Calculated properties

At the PBEsol level, YScGa (space group P4/nmm) shows a bulk modulus B0 of 66 GPa.

At the HSE06 level, Nb2Cu (space group P4/nmm, No. 129) (remark: doubtful: it includes the strain energy of another functional's geometry) shows a heat of formation of 0.06 eV per atom.

At the HSE06 level, the La2Pd6In (10-11) surface (space group P-3m1, No. 164) (15.5 Å thick) shows an electron work function of 2.76 eV.

According to r²SCAN, Ti4VN4 (space group I4/m) has an average DOS within approximately ±0.2 eV of the Fermi level of 0.433 states/eV per atom.

At the r²SCAN level, Rh2CoSe6 (space group C2/m) shows a bulk modulus B0 of 103 GPa.

According to r2SCAN+SOC, Ba5Ca (space group P-62m, No. 189) has a heat of formation of 0.04 eV per atom.

At the r²SCAN level, LaY2Fe4Ni5 (space group C2, No. 5) shows a heat of formation of -0.15 eV per atom.

According to r2SCAN+D4, a Cd atom occupying a Zn lattice site in ZnSb2 (space group P4_32_12, No. 96) (1-in-8 replacement) (remark: doubtful: it includes the strain energy of another functional's geometry) has a substitutional energy of 0.15 eV.

At the PBEsol level, Ta4Cr3 (space group P6/mmm, No. 191) shows an average DOS within approximately ±0.4 eV of the Fermi level of 0.848 states/eV per atom.

At the PBEsol level, the ScRu2Bi (110) surface (space group Fm-3m, No. 225) (9.1 Å thick) (remark: doubtful) shows an average DOS within approximately ±0.2 eV of the Fermi level of 0.764 states/eV per atom.

At the PET-OMat-S (machine-learned potential) level, a neutral Ru vacancy in ScRu2Ge2 (space group I4/mmm) (25-atom cell, from the pure elements) shows an energy of formation of 0.74 eV.

At the vdW-DF2 level, MnAg4Au4Cu2 (space group Cm, No. 8) shows a magnetic moment of 0.36 μ_B/atom.